{"formula": "Ga3PSb2", "sg": "#44", "xc": "PET-OMat-S (machine-learned potential)", "shear modulus (Hill average) [GPa]": 33.12, "Young's modulus (Hill average) [GPa]": 81.80, "Poisson's ratio (Hill average)": 0.235, "Vickers hardness (empirical estimate) [GPa]": 5.000, "longitudinal speed of sound in a polycrystal [km/s]": 4.363, "transverse speed of sound in a polycrystal [km/s]": 2.568}
{"formula": "SiGe", "sg": "#187", "xc": "GGA-PBEsol", "elastic constant C33 [GPa]": 188.0, "elastic constant C44 [GPa]": 43.20}
{"formula": "Ga2PSb", "sg": "#115", "case": "cell parameters taken from In2PSb", "xc": "GGA-PBEsol", "remark": "doubtful", "shear modulus (Hill average) [GPa]": 26.20, "Young's modulus (Hill average) [GPa]": 49.90, "elastic constant C11 [GPa]": 53.29, "elastic constant C12 [GPa]": -2.79, "elastic constant C13 [GPa]": -2.04, "elastic constant C33 [GPa]": 44.33}
{"formula": "Ni4GeSi3", "sg": "Pm", "xc": "RPBE", "density of states within about 0.2 eV of the Fermi level [states/eV per atom]": 0.274}
{"formula": "Cu3Au-type TiPt3", "xc": "GGA-PBE", "remark": "doubtful: the k-mesh, or the interpolation on it, may be too coarse", "density of states within about 0.2 eV of the Fermi level [states/eV per atom]": 0.332}
{"formula": "PtNi5", "sg": "#47", "xc": "GGA-PBE", "longest distance from Pt to its first shell of neighbours [Å]": 2.630}
{"formula": "Eu2InAl3", "sg": "R-3m", "xc": "GGA-PBEsol", "volume [Å³/atom]": 22.2}
{"formula": "Pb2SeTe", "sg": "#123", "case": "-0.75% [110] uniaxial strain", "xc": "GGA-PBE", "remark": "doubtful: the gap is so narrow that the bands may be inverted", "mean electron effective mass [m_e]": 0.13}
{"formula": "Ca2TiSnO6", "sg": "#123", "xc": "GGA-PBE", "remark": "doubtful: it includes the strain energy of another functional's geometry", "formation energy [eV/atom]": -2.58}
{"formula": "In8Te3Se3S2", "sg": "#156", "case": "under +3.6% shear between [11-20] and [0001]", "xc": "PBE+D3(BJ)", "mean distance to the nearest neighbour [Å]": 2.700, "shortest distance from Se to its first shell of neighbours [Å]": 2.675, "longest distance from Se to its first shell of neighbours [Å]": 2.680}
{"formula": "NiAs-type nickel bismuthide", "case": "-1% [0001] uniaxial strain", "xc": "PET-OMAD-S (machine-learned potential)", "lowest optical phonon at the zone centre (negative if imaginary) [cm⁻¹]": 95.33}
{"formula": "TaZrTi2Si4", "sg": "#47", "xc": "PET-MAD-S 1.6 (machine-learned potential)", "volume [Å³/atom]": 15.7}
{"formula": "Hf2Co2Ga", "sg": "P4/mbm", "xc": "GGA-PBE", "volume [Å³/atom]": 15.7}
{"formula": "Ti2SiN", "sg": "#166", "xc": "r²SCAN", "volume [Å³/atom]": 12.6}
{"formula": "YInN2", "sg": "#139", "xc": "r²SCAN", "remark": "doubtful: it includes the strain energy of another functional's geometry", "energy relative to the P4/nmm order [meV/atom]": 19.22}
{"formula": "Ta10Ge3Si3", "sg": "#42", "case": "+1.6% [100] uniaxial strain", "xc": "GGA-PBEsol", "density of states within about 0.4 eV of the Fermi level [states/eV per atom]": 0.381}
{"formula": "germanium selenide", "case": "two-dimensional (2D) nanosheet, +3% in-plane biaxial strain", "xc": "LDA", "remark": "doubtful", "theoretical smallest direct gap [eV]": 1.136}
{"formula": "Ru3Ni", "sg": "#36", "case": "-1% [001] uniaxial strain", "xc": "GGA-PBE", "longest distance from Ni to its first shell of neighbours [Å]": 2.689, "mean transverse strain [%]": 0.266}
{"formula": "Sr2TiSnO6", "sg": "#225", "case": "cell parameters taken from Ba2TiSnO6", "xc": "LAK", "theoretical band gap [eV]": 3.26}
{"formula": "Na2MnCoO3", "sg": "#19", "xc": "r²SCAN", "largest spin moment on one atom [μB]": 4.330}
{"formula": "Al2SeS", "sg": "#187", "case": "-2.4% equibiaxial strain in (0001)", "xc": "PBE+D3(BJ)", "strain normal to the (0001) plane [%]": 1.187}
{"formula": "Mg3HgTe4", "sg": "#160", "xc": "GGA-PBE", "volume [Å³/atom]": 35.0}
{"formula": "CsCl-type ruthenium monosilicide", "case": "under +1.2% shear between [001] and [110]", "xc": "GGA-PBE", "energy relative to the unstrained cell [meV/atom]": 0.291, "shear stress [GPa]": 0.699}
{"formula": "TiMo", "sg": "Cmmm", "case": "+3.6% shear strain between [100] and [010]", "xc": "PET-MAD-S 1.6 (machine-learned potential)", "remark": "without LO-TO splitting", "highest zone-center phonon frequency [cm-1]": 235}
{"formula": "WNb3STe7", "sg": "Pm", "xc": "LDA", "density of states within about 0.4 eV of the Fermi level [states/eV per atom]": 0.580}
{"formula": "NaCl-type rubidium bromide", "case": "at 1 gigapascals", "xc": "HSE06@PBE", "theoretical band gap [eV]": 5.54, "observed": "RbBr (rock salt, Fm-3m) at ambient pressure: band gap 7.2 eV (mostly low-temperature values)"}
{"formula": "InAlN2", "sg": "#156", "case": "at 5 gigapascals", "xc": "GGA-PBE", "theoretical smallest direct gap [eV]": 1.080, "observed": "Al0.5In0.5N (alloy, wurtzite, P63mc): optical gap 2.56 eV (film, sputtered on sapphire, degenerate n-type 10^20-10^21 cm-3, Burstein-Moss shifted)"}
{"formula": "NiVTe4", "sg": "#11", "case": "-1.2% [010] uniaxial strain", "xc": "GGA-PBEsol", "longest distance from Te to its first shell of neighbours [Å]": 2.720, "mean transverse strain [%]": 0.465}
{"formula": "SnSi2O6", "sg": "C2", "xc": "GGA-PBEsol", "volume [Å³/atom]": 14.2}
{"formula": "indium monoselenide", "sg": "#216", "xc": "r²SCAN+D4", "density of states within about 0.2 eV of the Fermi level [states/eV per atom]": 0.585, "mean Fermi velocity [10⁵ m/s]": 4.869, "energy relative to the R3m structure [meV/atom]": 342.6}
{"formula": "Sb4S3Se3", "sg": "#26", "case": "+2.4% [001] uniaxial strain", "xc": "PBE+D3(BJ)", "lattice constant a [Å]": 3.903, "lattice constant b [Å]": 11.06, "lattice constant c [Å]": 11.60, "density [g/cm³]": 5.440, "mean distance to the nearest neighbour [Å]": 2.623, "shortest distance from S to its first shell of neighbours [Å]": 2.582}
{"formula": "IrRuCl6", "case": "two-dimensional (2D) nanosheet", "xc": "PW91", "work function [eV]": 5.70}